Calculated properties

- chalcopyrite CdSiSb2, In_Cd defect, at the defect's most favorable μ limit: r2SCAN+rVV10 with HSE06 band edges formation energy with Fermi level in mid gap 0.48 eV
- SrMg2Bi2 (P-3m1), Dy_Sr defect, at the defect's most favorable μ limit: r2SCAN+rVV10 with HSE06 band edges formation energy with Fermi level in mid gap 0.18 eV
- In3PO4 (P63), C on O's site, site 2b at 1/3 2/3 0.19, in the growth that favours it most: r2SCAN with HSE06 band edges (remark: further charges may be stable) formation energy with Fermi level in mid gap 2.40 eV
- Sr2InTaO6 (C2/m), Ta_In defect, at the defect's most favorable μ limit: r2SCAN with HSE06 band edges formation energy with Fermi level in mid gap -1.34 eV
- Cu2HgSiTe3S (Cm), v_S defect, at the defect's most favorable μ limit: r2SCAN+rVV10 with HSE06 band edges formation energy with Fermi level in mid gap 1.05 eV
- BiInS3 (P2_1/m), F_S defect, crystallographic site 2e at (0.43, 0.25, 0.15), synthesis conditions most favoring the defect: r2SCAN+rVV10 with HSE06 band edges (remark: further charges may be stable) formation energy with Fermi level in mid gap 0.25 eV
- ordered Hg0.5Cd0.25Zn0.25S (I-42m), H_i defect, at the defect's most favorable μ limit: r2SCAN with HSE06 band edges formation energy with Fermi level in mid gap 0.75 eV
- BaCuSeF (P4/nmm), H_i defect, at the defect's most favorable μ limit: r2SCAN with HSE06 band edges formation energy with Fermi level in mid gap 2.16 eV